DFT results

compound; symmetry; method; electronic density of states at the Fermi level N(E_F) [per eV per atom]
tetragonal ZrNiAg; P4/nmm, tetragonal; r²SCAN; 0.35
SrAu6InSb2; Cmcm; r²SCAN; 0.24
tetragonal YMgPt2; P4/mmm, tetragonal; r²SCAN; 0.32
orthorhombic Ca8Mn5Ti3O23; Pmm2, orthorhombic; r2SCAN+U; 0.035
cubic VCrCoGa; F-43m, cubic; r²SCAN; 1.01
tetragonal Ca4MgAg; P4/mmm, tetragonal; r²SCAN; 0.91
orthorhombic Mn2Cu2Al3; Cmmm, orthorhombic; r²SCAN; 0.34
rhombohedral La8As3TeSe4; R-3m, rhombohedral; r2SCAN+rVV10; 0.37
tetragonal ZrRh2Cu; P4/mmm, tetragonal; r²SCAN; 0.72
orthorhombic Mn3OF5; Cmmm, orthorhombic; r2SCAN+U; 0.056
hexagonal Ho6CoTe2; P-62m, hexagonal; r2SCAN+rVV10; 0.82
cubic Ni6PtSb; Fm-3m, cubic; r²SCAN; 0.80